First-principles data

Compound; Method; r_max(C–C), adsorbate-internal bonds [Å]
cyclic surface species [CH(CH2CH3)CH2CH2CH2CH2] on the Al termination of Ni2Al3(10-11); rev-vdW-DF2; 1.55